Computed values

r²SCAN predicts that Hf3ZrO (P-1, #2) has a modulus of rigidity (G) of 75 GPa and an elastic modulus (E) of 191 GPa.
r²SCAN gives CaMn4Al8 (I4/mmm, #139) a modulus of rigidity (G) of 68 GPa and an elastic modulus (E) of 160 GPa.
r²SCAN gives Ni6ZnSn (P-6m2, #187) a modulus of rigidity (G) of 75 GPa and an elastic modulus (E) of 198 GPa.
r²SCAN gives LuZrSb (I4/mmm, #139) a modulus of rigidity (G) of 43 GPa and an elastic modulus (E) of 110 GPa.
r²SCAN gives Hf3FeCo8 (R3m, #160) a modulus of rigidity (G) of 78 GPa and an elastic modulus (E) of 205 GPa.
GGA-PBEsol gives Sr(SCN)2 (C2/c, #15) a modulus of rigidity (G) of 14 GPa and an elastic modulus (E) of 37 GPa.
r²SCAN gives Ca2PO3N (Pnma, #62) a modulus of rigidity (G) of 49 GPa and an elastic modulus (E) of 126 GPa.
r²SCAN predicts that L21 Co2FeIn has a modulus of rigidity (G) of 74 GPa and an elastic modulus (E) of 194 GPa.